P-3m1 hexagonal La2O3 (0001) film, free-standing, 4 cation layers, 3 oxygen replaced by NH on each side per 53 Å² cell, 2×2 in-plane supercell, Miller indices from a 3.9×3.9×6.1 Å cell by r2SCAN+rVV10 (remark: not checked against measurements) => ⟨M–NH⟩ bond length for surface NH shared by 3 metal centers 2.44 Å, mean QTAIM charge of surface NH with 3 nearest-neighbour cations -1.29 e, average bond length d_avg of surface O coordinated to 3 metal atoms 2.34 Å, average Bader charge of 3-fold coordinated surface O -1.38 e
a free-standing (0001) film of 6 cation layers cut from wurtzite (P63mc) GaN, 2×2 cell, with 4 × (OH⁻ added on the positive face and H⁺ added on the negative face) per 35 Å² cell by r2SCAN+rVV10 (remark: not checked against measurements; the relaxation didn't fully converge) => mean length of the bonds from NH to its 3 coordinating metal ions at the positive polar termination 2.01 Å, average Bader charge of NH coordinated to 3 cations on the positively polarized surface -1.03 e